Computed values

HSE06 hybrid DFT run on O vacancy plus added NH near the interface between amorphous HfO2 and the amorphous InGa3Zn2O8 beneath it, 0.7 Å from interface 1 on the amorphous InGa3Zn2O8 side (remark: one site in one model; a nearby site is lower; a lower state of another sort isn't counted; a lower structure may be missing; the passivant doesn't stay bonded at the defect; the defect moves or rebonds away from this site; includes a wider rearrangement of the stack; not checked against measurements) finished: defect passivation energy versus isolated N2 and H2 molecules, negative if exothermic, EF at mid-gap of amorphous InGa3Zn2O8 = -2.74 eV, E_pass for NH3 passivation with H2 evolution, negative if exothermic, EF = midgap of amorphous InGa3Zn2O8 = -1.63 eV
harmonic transition-state theory on rev-vdW-DF2 run on reaction Ru(chd)(CO)3* → Ru(cyclo[CH2CHCHCHCHCH])(CO)3* + H* on Ru(10-15) precovered with 1.2 chd per nm², 1.69 nm² cell, chd: 1,3-cyclohexadiene (remark: this method missed its lab check on clean surfaces' barriers; no saddle, as the path falls straight to the products; may be too fast, as any rise to the separated fragments isn't counted) finished: log₁₀ of the reaction probability per gas-surface collision at 300 °C, without blocking by the layer = 0.0
DD-PBE0 on HSE06 geometries run on rutile TiO2 [P42/mnm], Tc on Ti's site, charge 0, spin 3/2, about D2h symmetry, nucleus: Ti with 6 O at 1.92 to 1.99 Å, 3.57 Å from the atom with the most spin, mean of 4 alike (remark: not checked against measurements) finished: ⁴⁷Ti QCC = -16.2 MHz
HSE06 hybrid DFT run on 4H-SiC [P63mc], Mg on Si's site next to Si on C's site, 4H polytype, charge +3, spin 1/2, on the quasi-cubic site of C and the quasi-cubic site of Si, about Cs symmetry, nucleus: Mg with 3 C at 2.15 to 2.52 Å and 3 Si at 2.37 to 2.39 Å, part of the defect, 2.37 Å from the atom with the most spin (remark: the sign means little, as η is near 1) finished: magnesium-25 quadrupole coupling constant eQV_zz/h = -17.1 MHz, quadrupole asymmetry parameter = 0.98